Simulation summary

According to ωB97M-V//r2SCAN+rVV10, the etch step (*O)2SiF2 + HF(g) → (*O)SiF3 + *OH (HF breaking the Si-O back bond) on amorphous SiO2 with 4.1 OH per nm² (at a site where one Si atom starts bonded to F at 1.58, F at 1.58, O at 1.59, O at 1.61 Å, 1.45 nm² cell) (remark: not checked against measurements; one patch of a glass that a learned potential made; one site of one small amorphous model; the surface is metastable, as it has a lower form) has an adsorption energy of the unreacted molecule (negative = exothermic) of -0.57 eV.